Simulation summary

[transition-state theory on rev-vdW-DF2//r²SCAN+rVV10 (no better than guessing on published processes)] bare TiN(100) versus amorphous SiO2 with 4.1 OH per nm², initial uptake of MoCl5 after the inhibitor CF3COOH (100 Pa; a full layer wherever it stays), precursor at 10 Pa (remark: this method missed its lab check on sticking probabilities; first steps on ideal surfaces, not a film's selectivity; one patch of a glass that a learned potential made; the slab has a lower form; this approach missed its lab check on selectivity; uptake on TiN(100) may be too low): log10 of the uptake rate on TiN(100) over that on SiO2 at 250 °C = -32.0, log10 of the uptake rate on TiN(100) over that on SiO2 at 400 °C = -25.3, log10 of the uptake rate on TiN(100) over that on SiO2 at 550 °C = -21.0